DFT results

- reaction Rh(CH2CHCHCH2)(Cp)* + O* → Rh(CH2CHCHCH)(Cp)* + OH* on Rh(111) precovered with 10.2 O per nm², cell cross-section 1.57 nm^2: optB88-vdW//rev-vdW-DF2 (remark: the same calculation in rev-vdW-DF2 missed its lab check on clean surfaces' barriers; only an estimate, as no saddle converged; the clean surface's cell may differ in width; it binds differently on the clean surface) ETS(covered) − ETS(clean), both relative to the gas phase 1.99 eV
- α-quartz silica (space group P3_221, No. 154), complex formed by a Mg dopant on a Si site and a Mg dopant on a Si site, charge -1, spin 1/2, about C1 symmetry, nucleus: O with 1 O at 1.32 Å and 1 Mg at 2.25 Å, part of the defect and with the most spin: DFT-HSE06 isotropic hyperfine interaction with the oxygen-17 nucleus -51.5 MHz, axial component of the ¹⁷O hyperfine tensor, (A∥ − A_iso)/2 -119 MHz, e²qQ/h for ¹⁷O 18.9 MHz, electric field gradient asymmetry parameter 0.64, spin density integrated over the atom's Voronoi cell 0.685 electrons, s-projected spin magnetization within the atom's PAW sphere 0.011 electrons
- Cu(hfac)(cod) adsorbed on Al-terminated θ-CuAl2(001) precovered with 21.9 Cu per nm², 1.83 nm² cell, cod: 1,5-cyclooctadiene, hfac: hexafluoroacetylacetonate: rev-vdW-DF2 (remark: the surface itself rearranges; the layer rearranges into a lower form than its reference; an adsorbed state may be short-lived; it may split as it lands; the layer is metastable) adsorbate net charge from Bader charge analysis -0.49 e, ΔΦ (after minus before adsorption) -0.56 eV, highest harmonic wavenumber of the adsorbate 3065 cm-1
- Re (space group P63/mmc), free-standing 0.65 nm diameter [0001] nanowire, 10 atoms per repeat: RPBE on rescaled r2SCAN geometries (remark: this method missed its lab check on elements' work functions) workfunction ϕ 4.17 eV